DFT results

| crystal | space group | case | theory | remark | result |
|---|---|---|---|---|---|
| VSnS4 | P2_1/c | (001) surface, 6.2 Å film | vdW-DF-cx | doubtful: it includes the strain energy of another functional's geometry | specific surface energy 0.45 J/m² |
| Sc7TaPt2Pd4Zn2 | R3m | far pair | r2SCAN | doubtful: the cells may differ in a second way, such as a distortion that only some of them made, so their differences needn't come from the stated change | E(pair) − E(isolated defects) -0.450 eV |
| InGaAl3Sb5 | Imm2 | - | PBEsol | - | directionally averaged hole effective mass (harmonic mean) 0.108 mₑ; arithmetic mean of the Voigt and Reuss shear moduli 27.41 GPa; VRH Young's modulus 69.74 GPa; Poisson's ratio (Hill) 0.272; H_V (empirical estimate) 4.139 GPa |
| CdZn3Se3Te | R3m | - | PBEsol | - | CBM effective mass 0.08 mₑ |
| TiNiSi | P-62m | (10-10) surface, 15.7 Å film | HISS | - | near-Fermi-level density of states (DOS, window half-width ≈ 0.2 eV) 0.344 states/eV per atom |
| CaRuPb2O6 | P2_1/c | - | r2SCAN | - | near-Fermi-level density of states (DOS, window half-width ≈ 0.4 eV) 0.216 states/eV per atom; DOS spin polarization near E_F 69.69 %; largest on-site spin moment 1.585 μB |
| Mg5Bi | - | (10-10) film, about 8 Å thick ({11-20} on the underlying hexagonal axes) | HSEsol | - | calculated band gap E_g 0.00 eV |
| FePd7 | Fm-3m | neutral N interstitial (N_i), 32-atom cell, Fe-rich | PBEsol | - | defect formation enthalpy ΔH_f 1.30 eV |
| LaSc2Rh9 | C2/m | (100) surface, 8.4 Å film | vdW-DF3-opt2 | - | WF 4.66 eV |
| Ta2Mo2WCrN6 | Cm | - | MS-B86bl | doubtful: it includes the strain energy of another functional's geometry | ΔE_mix vs. C2/m Ta2Mo3CrN6 and C2/m Ta2W3CrN6 0.668 meV atom⁻¹ |
| Tl2CdGeS4 | I-42m | - | HSE06 | - | calculated smallest valence-to-conduction band gap at the same k-point 1.643 eV |
| Rh2CoAl3 | P4/mmm | (101) surface, 11.1 Å film | PBEsol | - | average nearest-neighbor distance 2.456 Å; distance between the top and bottom atomic planes of the slab 9.924 Å; smallest interatomic separation 2.331 Å |
| L12 MnPt3 | Pm-3m | Pb dopant on a Mn site (Pb_Mn), 1 in 8 | HSE06 | doubtful | near-Fermi-level density of states (DOS, window half-width ≈ 0.4 eV) 0.488 states/eV per atom |
| FrNaTe | P4/nmm | - | PBEsol | - | average volume per atom 40.2 A^3/atom |
| CsKMgPb | P2_1/m | Li dopant on a Mg site (Li_Mg), 1 in 8 | HSE06 | doubtful | calculated energy separation between the highest filled and lowest empty states 0.195 eV |
| HfZr4NbN6 | P3m1 | H dopant on a N site (H_N) (site 6 of 6), 1 in 18 | r2SCAN | - | near-Fermi-level density of states (DOS, window half-width ≈ 0.4 eV) 0.301 states/eV per atom |
| Nb2Cu3Al | P6_3/mmc | (10-10) surface, 12.8 Å film | HSE06 | - | net magnetic moment μ 0.13 μB per atom |
| Mg2Hg2Zn3CdS8 | Pm | - | HSE06 | - | ΔE_mix vs. R3m MgHgZn2S4 and R3m MgHgCd2S4 2.569 meV atom⁻¹ |
| Rb2TcBr2I4 | C2/m | (001) surface, 6.3 Å film | r2SCAN | - | near-Fermi-level density of states (DOS, window half-width ≈ 0.2 eV) 1.501 states/eV per atom |
| RbSc5Te4Se4 | Cm | - | PBEsol | - | E_form -1.46 eV/atom |
| NaCaP | F-43m | - | PBEsol | - | bulk modulus K 40 GPa |
| RuRh | P-3m1 | (10-11) surface, 9.0 Å film | HISS | - | calculated band gap E_g 0.00 eV |
| Mg2AsPO7 | Cm | - | HSE06 | - | lattice parameter along the a axis 6.480 Å; unit-cell parameter b 8.414 Å; lattice constant c 4.667 Å |
| MgRh3In2 | P-3m1 | (10-10) surface, 3.9 Å film | r2SCAN+D3(BJ)-ATM | - | WF 4.52 eV |